Calculated properties

compound	symmetry	case	functional	result
Mg1 Ni2 Pd9 Te2	P4/mmm, no. 123	-	r2SCAN	volumetric mass density 9.76 g/cc; decomposition energy (negative if stable) 48 meV atom⁻¹; atomization energy per atom 4.02 eV atom⁻¹; N(E$_F$) 0.33 per eV per atom
Hf2NbCrC4	R-3m	-	r2SCAN	volumetric mass density 10.11 g/cc; decomposition energy (negative if stable) 71 meV atom⁻¹; atomization energy per atom 7.28 eV atom⁻¹; N(E$_F$) 0.25 per eV per atom
NiAl3Ge3	P-3m1	-	PBEsol	volumetric mass density 4.46 g/cc; N(E$_F$) 0.20 per eV per atom
Cu2 O6 Ru1 Zr1	C2/m, no. 12	-	r2SCAN	volumetric mass density 5.60 g/cc; decomposition energy (negative if stable) 315 meV atom⁻¹; atomization energy per atom 5.16 eV atom⁻¹; N(E$_F$) 0.43 per eV per atom
Mn8 Si1	R$\bar{3}$, no. 148	-	r2SCAN	volumetric mass density 6.01 g/cc; decomposition energy (negative if stable) 76 meV atom⁻¹; atomization energy per atom 3.44 eV atom⁻¹; N(E$_F$) 0.65 per eV per atom
Cr1 Mo4 N3 Ti1 Zr2	P4/mmm, no. 123	-	PBEsol	volumetric mass density 8.40 g/cc; decomposition energy (negative if stable) 79 meV atom⁻¹; N(E$_F$) 0.49 per eV per atom
TiTa2O7	P21/c	no spin	r2SCAN+rVV10	volumetric mass density 7.63 g/cc; atomization energy per atom 7.35 eV atom⁻¹
FeNiIr2	I-4m2	-	r2SCAN	volumetric mass density 16.08 g/cc; decomposition energy (negative if stable) 52 meV atom⁻¹; atomization energy per atom 5.96 eV atom⁻¹; N(E$_F$) 0.76 per eV per atom
Ba4 Ir2 O12 Ti1	P6$_3$mc, no. 186	-	r2SCAN	volumetric mass density 7.01 g/cc; decomposition energy (negative if stable) 38 meV atom⁻¹; atomization energy per atom 5.49 eV atom⁻¹
Ir1 Ni2 O5	C2/c, no. 15	-	r2SCAN+U	volumetric mass density 8.26 g/cc; decomposition energy (negative if stable) 47 meV atom⁻¹; N(E$_F$) 0.34 per eV per atom
B2 C2 Ca1	I4/mcm, no. 140	-	r2SCAN+rVV10	volumetric mass density 2.72 g/cc; decomposition energy (negative if stable) -80 meV atom⁻¹; atomization energy per atom 6.49 eV atom⁻¹
hafnium carbonate	P2$_1$/c, no. 14	-	r2SCAN+rVV10	volumetric mass density 4.50 g/cc; decomposition energy (negative if stable) 14 meV atom⁻¹; atomization energy per atom 6.55 eV atom⁻¹
Al1 B4 Fe1	P6/mmm, no. 191	-	r2SCAN	volumetric mass density 4.26 g/cc; decomposition energy (negative if stable) 97 meV atom⁻¹; atomization energy per atom 5.57 eV atom⁻¹; N(E$_F$) 0.13 per eV per atom
SnNbF6	I4/m	-	r2SCAN+rVV10	volumetric mass density 4.28 g/cc; decomposition energy (negative if stable) 107 meV atom⁻¹; atomization energy per atom 4.84 eV atom⁻¹
Li2BiIO5	P3	-	r2SCAN	volumetric mass density 5.53 g/cc; decomposition energy (negative if stable) 178 meV atom⁻¹; atomization energy per atom 3.48 eV atom⁻¹
Y2CrMnC4	Pmn21	-	r2SCAN	volumetric mass density 5.77 g/cc; decomposition energy (negative if stable) 190 meV atom⁻¹; atomization energy per atom 5.83 eV atom⁻¹; N(E$_F$) 0.34 per eV per atom